{"compound": "alpha-cristobalite SiO₂ (101) surface carrying 4.9 × 10¹⁴ single silanols/cm²", "system": "band of the Si-O stretch of OH bonded to Si (mixed with the bend of OH bonded to Si; motion of the slab's own bonds; 9 modes per cell) at the reacting site before the step O-H* + Si(nPr)(OMe)3 → O-Si(nPr)(OMe)2* + MeOH, in-plane cell area of 1.6 nm²", "method": "r2SCAN+rVV10", "remark": "such values missed their lab check in r2SCAN+rVV10", "intensity-weighted band center in the harmonic approximation [cm^-1]": 920, "harmonic vibrational frequency upon H-to-D isotopic substitution [cm^-1]": 873}